First-principles data

crystal; system; functional; remark; change in the cell's dipole moment on adsorption (positive if its positive end points outward) [e Å]; zero-point correction to the adsorption energy [eV]; harmonic entropy of adsorption (250 °C, 1 bar) [J/(mol K)]
amorphous SiO2 with 4.1 OH per nm²; Si2Cl6 adsorbed, 1.45 nm² cell; r2SCAN+rVV10; "one patch of a glass that a learned potential made; the slab has a lower form"; 0.04; 0.02; -174